r2SCAN meta-GGA run on Nb2O9P2 (Cmce) finished: net moment = 0.00 μB per atom
r2SCAN+rVV10 run on C13H9CuN3O3S2 (P-1) finished: energy above hull = 279 meV/atom, cohesive energy = 5.11 eV/atom, density = 1.91 g/cm³
r2SCAN meta-GGA run on GaMgScLa (F-43m) finished: nearest neighbours (La–Ga) = 3.16 Å, nearest neighbours (La–Mg) = 3.16 Å, nearest neighbours (Sc–Mg) = 3.16 Å
r2SCAN meta-GGA run on La2Pt6Sb (C2/m) finished: reflectance (450 nm) = 46 %, reflectance (550 nm) = 50 %, reflectance (633 nm) = 55 %, reflectance (650 nm) = 56 %